DFT results

When gaseous OsBr2 (name: osmium dibromide) is calculated with ωB97M-V//ωB97X-D3(BJ), the multiplicity of the electronic ground state is 5.

We ran r2SCAN+rVV10 on an isolated Co atom on Ru(0001) precovered with 1/4 monolayer of C (remark: the added element's arrangement is assumed) and found that its shortest interatomic distance to C at the equilibrium adsorption site (lowest in energy) is 1.89 angstrom, its height h at the preferred adsorption site, above the top atom of the clean surface is 0.93 angstrom, its Bader charge at the lowest-energy site is 0.51 e and its adatom local spin magnetic moment, magnitude, by Hirshfeld analysis at the energetically most favourable site is 2.04 μ_B.

We ran r2SCAN+rVV10 on wurtzite ZnO, 180° domain wall, (10-10) wall plane (zigzag-type domain wall, IDB* configuration, strained biaxially by +3% transverse to the polar axis) (remark: this method missed its lab check) and found that its expansion normal to the domain wall is 5 pm.

When SiBr2(ads) on Mo(111) is calculated with RPBE//rev-vdW-DF2 (remark: the same calculation in rev-vdW-DF2 missed its lab check), the ΔE_ads (negative for stable adsorption) is -2.84 eV and the formation energy E_f with respect to gaseous HBr, SiH4 and H2 is -2.98 eV.

When an O atom (bonded to 2 In and 2 Ga; 2.93 Å from the defect) at an O vacancy holding one H (charge -1; as H on metal; the missing O was bonded to 3 In and 1 Zn; nearest metals Ga at 1.7 Å, In at 1.7 Å, In at 2.5 Å, In at 2.9 Å and Zn at 3.2 Å) in non-crystalline In–Ga–Zn oxide with [In]:[Ga]:[Zn] = 4:1:1 is calculated with r2SCAN (remark: not checked against measurements; a learned potential made the glass; metals trap two of the electrons, and in HSE06 such forms are almost never as stable as charge +1; without the cell's charged background, about 0.2 eV higher per unit of positive charge; with the core hole its sign may differ), the initial-state O 1s core-level binding energy shift relative to the O average in the defect-free film is 0.41 eV and the initial-state chemical shift of the O 1s XPS binding energy from the same atom's defect-free value is -0.11 eV.

When an N atom (bonded to 2 C and Mo; 3.1 Å above the adsorbate-free surface's top heavy atom; one of 2 alike) of intact adsorbed Mo(NMe2)4 on Si3N4 (amorphous, 4.3 NH2 + 4.3 NH per nm²) (surface coverage 0.86 nm⁻²) is calculated with r2SCAN+rVV10 (remark: one small patch, and a learned potential made the glass; the surface is metastable, as it has a lower form; partly dissociated, with a bond stretched by over 18%; a bond of the surface opens), the internuclear distance of the nitrogen-carbon bond is 1.45 angstrom and the internuclear distance of the nitrogen-molybdenum bond is 1.95 angstrom.

We ran r2SCAN+rVV10 on Br(ads) on bare Rh(111), atomic adsorption (coverage of 1.01 nm⁻²) and found that its E_def(surface) is 0.09 eV, its interaction term of the adsorption energy, with adsorbate and surface in their deformed geometries is -3.71 eV, its ΔEc,nl on adsorption (nonlocal dispersion term) is -0.25 eV, its ΔZPVE upon adsorption is 0.02 eV and its highest harmonic wavenumber of the adsorbate is 222 cm-1.

We ran r2SCAN-D4/SMD//B3LYP-D4 on the aqueous cleavage of the Si-Si bond of SiH2(OH)-SiH2PH2 (a cluster model of phosphorus-doped silicon) by water (3 additional explicit water molecules, pure water, direct pathway without an adduct) (remark: this method missed its lab check) and found that its free energy of the pre-reaction complex with respect to the isolated reactants at 25 °C is 13.4 kJ mol⁻¹, its Gibbs energy change ΔG at 25 °C on going from the separate reactants to the first transition state (in which Si–O forms, Si–Si breaks and H is transferred) is 100.3 kJ mol⁻¹, its ΔG of the intermediate vs. separated reactants (bond broken, new group bound to the center, 25 °C) is 69.0 kJ mol⁻¹, its G_rel of the 2nd TS (H transfer, 25 °C, reference: reactants at infinite separation) is 63.0 kJ mol⁻¹ and its G_rel of the product complex (25 °C, reference: infinitely separated reactants) is -82.7 kJ mol⁻¹.